First-principles data

When Sc5AlN6 [P31m, no. 157] is calculated with RPBE (remark: doubtful: it includes the strain energy of another functional's geometry), the enthalpy of formation is -1.51 eV atom⁻¹. We ran DFT-LDA on Ag3Cu3Sn2 [Amm2, no. 38] ((001)-plane biaxial strain: +0.8%) and found that its computed band gap is 0.00 eV. When Ge2CO2 [I-4m2, no. 119] ((001)-plane biaxial strain: -3%) is calculated with PBE+D3(BJ), the cell volume per atom is 11.9 Å³ per atom. We ran PBE+D3(BJ) on ReSTe [P-3m1, no. 164] (remark: without LO-TO splitting) and found that its highest phonon wavenumber at q = 0 (without LO–TO splitting) is 399 cm⁻¹. We ran WC on Ru2IrNi [Pmm2, no. 25] (+1.5% uniaxial deformation along [100]) and found that its electronic DOS in a window of about ±0.2 eV centered on the Fermi energy is 1.156 states/eV per atom and its mean carrier speed at the Fermi energy is 3.162 10⁵ m/s. We ran GGA-PBE on HfSi3C4 [P3m1, no. 156] (remark: without LO-TO splitting) and found that its highest phonon wavenumber at q = 0 (without LO–TO splitting) is 858 cm⁻¹. We ran GFN1-xTB (tight binding) on In3PAs2 [I-4m2, no. 119] ((001)-plane biaxial strain: +3%) and found that its E(ε) − E(0) is 8.008 meV atom⁻¹ and its direction-averaged in-plane stress σ_ip (positive for tension) is 1.545 GPa. When Ru2CuAl [Pmn21, no. 31] is calculated with WC, the electronic DOS in a window of about ±0.2 eV centered on the Fermi energy is 0.855 states/eV per atom.